Formula  Space group  Case  Theory  Remark  ω_max(Γ) [cm-1]
H4 In3 Se4 Tl1  P1  -  r²SCAN+D3(BJ)  without LO-TO splitting  4349
As1 Zr2  I4/mmm  -  PBEsol  without LO-TO splitting  278
Co1 Ga1 Ru1 Ti1  F-43m  at 2 GPa  SevenNet-0 (machine-learned potential)  without LO-TO splitting  194
Cu2 Pd1  C2/m  +2.4% uniaxial strain along [100], other dimensions held  r2SCAN  without LO-TO splitting  230
C1 Rh1 V2  R-3m  -  PBEsol  without LO-TO splitting  736
Sr3Cu2Mg2P4  P-3m1  -  PET-OMAD-S (machine-learned potential)  without LO-TO splitting  340
L12 TiPd3  -  +1.5% biaxial strain in the (111) plane, other dimensions held  HISS  without LO-TO splitting  214
AlB2-type vanadium diboride  -  -  SevenNet-l3i5 (machine-learned potential)  without LO-TO splitting  845